DFT results

Calculations on Ba3SrCu2Si4O14 (Cm) with AM05+U (remark: doubtful: it includes the strain energy of another functional's geometry) yield a ΔH_mix relative to Ba₂CuSi₂O₇ (P4̄21m) and Sr₂CuSi₂O₇ (P4̄21m) of 0.020 meV atom⁻¹.